Simulation summary

Q: What does PBEsol on rescaled r²SCAN geometries give for C bound to the N vacancy in ditantalum nitride (space group P-31m) (minimum-energy V_N site, C neighbors: 6 Ta) (remark: not checked against measurements; the lowest interstitial has a host atom off its site, which may take a high barrier to reach; in the undisturbed crystal it would dissolve less, bind to vacancies more strongly and perhaps move faster)?
A: The interstitial C–vacancy binding energy without zero-point correction (positive = attractive) is 2.13 eV and the energy released when the vacancy captures an interstitial C atom (positive if exothermic, with r²SCAN zero-point correction) is 2.13 eV.

Q: What does RPBE on rescaled r²SCAN geometries give for C bound to the Ti vacancy in intermetallic CoTi (space group Pm-3m) (C surrounded by 2 Co and 4 Ti, one Co atom transferred from the Co to the Ti sublattice) (remark: not checked against measurements; run without spin, though r2SCAN and PBEsol would make the crystal ferromagnetic; the whole cell distorts, so it may depend much on the cell's size; the whole cell distorts around the lone vacancy, so it may depend much on the cell's size; a site further from the vacancy may bind it more; the lone vacancy reconstructs, with one Co atom moved from its own site to a site of Ti)?
A: The interstitial C–vacancy binding energy without zero-point correction (positive = attractive) is 0.07 eV and the energy released when the vacancy captures an interstitial C atom (positive if exothermic, with r²SCAN zero-point correction) is 0.07 eV.